r²SCAN gives Y₄SiTe₃(010) (space group Cmmm) a surface energy of 0.57 J/m².

r²SCAN predicts that Zr₃Zn₃C(100) (space group Fd3̄m) has a surface energy of 2.10 J/m².